Calculated properties

Q: What does DFT (r2SCAN) give for the CaZn(110) surface [Cmcm] (Ca-terminated, with Zn beneath)?
A: The outer atoms move out from slab middle (Ca) is -0.20 Å.

Task: estimate the DFT (r2SCAN) result for the Al4CdO7(100) surface [C2/c] (terminated by half a layer of CdO, with AlO2 beneath).
Answer: outer atoms move out from slab middle (Cd) -0.77 Å and outer atoms move out from slab middle (O) -0.45 Å

Q: What does DFT (r2SCAN) give for the O3RuSr(11-1) surface [P2_1/m] (O-terminated, with O beneath)?
A: The outer atoms move out from slab middle (O) is -0.23 Å.

Task: estimate the DFT (r2SCAN) result for the ClCsF3Sb(100) surface [I-42m] (terminated by 2 F, with Sb2Cl, half a layer of F, half a layer of F and Cs4Cl2 beneath).
Answer: outer atoms move out from slab middle (F) -0.06 Å

Task: estimate the r²SCAN+rVV10 result for the C16H16I2O14Zn2(10-1) surface [C2] (terminated by O (out of HO), with O (out of HO), 2 H, C (out of COI), OI (out of COI), H (out of HO), H (out of HO) and CH beneath).
Answer: outer atoms move out from slab middle (O) -0.36 Å

Q: What does DFT (r2SCAN) give for the C3MoTi2(001) surface [Pnma] (terminated by half a layer of Ti2C2, with Mo beneath)?
A: The outer atoms move out from slab middle (C) is -0.14 Å and the outer atoms move out from slab middle (Ti) is -0.20 Å.

Task: estimate the r²SCAN+rVV10 result for the ordered Hg0.5Zn0.5Te(112) surface [P-4m2] (Te-terminated, with HgZn beneath).
Answer: outer atoms move out from slab middle (Te) 0.23 Å

Task: estimate the r²SCAN+rVV10 result for the CdHg2MgTe4(001) surface [I-42m] (terminated by half a layer of Hg, with 2 Te beneath).
Answer: outer atoms move out from slab middle (Hg) -1.45 Å

Q: What does DFT (r2SCAN) give for the Ba4Bi3O10(105) surface [I4/mmm] (terminated by half a layer of Ba2O, with O beneath)?
A: The outer atoms move out from slab middle (O) is -0.43 Å.

Q: What does DFT (r2SCAN) give for the CuGePZr(100) surface [P4/nmm] (CuGePZr-terminated, with CuGePZr beneath)?
A: The outer atoms move out from slab middle (Zr) is -0.25 Å, the outer atoms move out from slab middle (Cu) is -0.21 Å, the outer atoms move out from slab middle (Ge) is 0.13 Å and the outer atoms move out from slab middle (P) is 0.01 Å.

Task: estimate the DFT (r2SCAN) result for the (101) surface of Fe3O4 [Imma] (ending in half a plane of Fe over Fe and 4 O).
Answer: outer atoms move out from slab middle (Fe) -0.28 Å

Task: estimate the DFT (r2SCAN) result for the (100) surface of ZrFeSi [Pnma] (ending in Zr over Fe).
Answer: outer atoms move out from slab middle (Zr) -0.24 Å